Simulation summary

Ba5Mg (P4/mmm), (110) surface, 9.2 Å film | DFT-PBEsol | electron work function 2.45 eV